First-principles data

## tetragonal La$_{2}$Pt$_{4}$AlSi$_{3}$ (P-4m2)
r2SCAN meta-GGA results
theoretical band gap: 0.00 eV

## BaAlBO4 (Cm), V on Al's site
r2SCAN, against HSE06's band edges results
E$_{C}$ − E$_{D}$: 2.77 eV
acceptor level above the VBM: 4.97 eV
trap depth of the deepest defect level, relative to the nearest band edge: 2.77 eV

## Ta2GeC (P63/mmc), (10-12) surface
r2SCAN meta-GGA results
vacuum work function: 4.02 eV

## GeNb2Te4 (P21/c)
r2SCAN+D4 results
theoretical band gap: 0.10 eV

## hexagonal Ti$_{5}$Si$_{3}$B (11-20) surface (P6$_{3}$/mcm)
r2SCAN meta-GGA results
γ$_{surf}$: 2.25 J/m2

## tetragonal Hf$_{2}$TiSi$_{2}$ (201) surface (P4/mbm)
r2SCAN meta-GGA results
remark: on (201), next to Hf and Ti
E$_{FS}$(H$_{2}$O dissociation, adjacent fragments, r²SCAN): -3.60 eV

## Hg2ZnSe3 (Cc)
r2SCAN+rVV10 results
average volume per atom: 26.6 Å^3/atom

## cubic BiPdS (100) surface (P2$_{1}$3)
RPBE results
vacuum work function: 4.40 eV